Simulation summary

Compound & Space group & Method & Mixing energy relative to In$_2$O$_3$ and Y$_2$O$_3$ in the Pbcn structure [meV per atom] \\
\hline
YIn3O6 & Pc & DFT-PBEsol & 10.04 \\